Simulation summary

harmonic transition-state theory on rev-vdW-DF2 run on the reaction RuCp2* → Ru(Cp)* + (Cp)* on Ru(0001) precovered with 10.1 O per nm², 1.59 nm² cell (remark: this method missed its lab check on clean surfaces' barriers; DFT didn't follow the whole path; may be too fast, as any rise to the separated fragments isn't counted) finished: log10 of the reaction probability per collision from the gas (300 °C, if the layer doesn't block it) = -13.5
harmonic transition-state theory on rev-vdW-DF2 run on HCOOH* → COOH* + H* on ethylbenzene-precovered Mo(110) (1.7 molecules/nm²), 1.75 nm² cell, PhEt: ethylbenzene (remark: this method missed its lab check on clean surfaces' barriers; the barrier may be too high, as the path starts above the reactants' lowest state; the search may have missed a lower arrangement of the layer; any barrier to entering the layer is left out) finished: log10 of the reaction probability per collision from the gas (300 °C, if the layer doesn't block it) = 0.0
harmonic transition-state theory on rev-vdW-DF2 run on reaction Rh(C2H4)2(Cp)* → Rh(C2H4)2* + (Cp)* on Rh(111) precovered with 12.7 H per nm², surface cell area 1.57 nm² (remark: this method missed its lab check on clean surfaces' barriers; any barrier to entering the layer is left out; DFT didn't follow the whole path; the saddle is mainly another motion than the bond's breaking; may be too fast, as any rise to the separated fragments isn't counted) finished: log10 of the reaction probability per collision from the gas (300 °C, if the layer doesn't block it) = 0.0
harmonic transition-state theory on rev-vdW-DF2 run on surface step SiH3OC(CH3)(CHC(CH3)(O))* → SiH2OC(CH3)(CHC(CH3)(O))* + H* on the Ir(211) surface (remark: this method missed its lab check on barriers; it probably has a faster way to split; the saddle is mainly another motion than the bond's breaking) finished: log10 of the reaction probability per collision from the gas (300 °C) = 0.0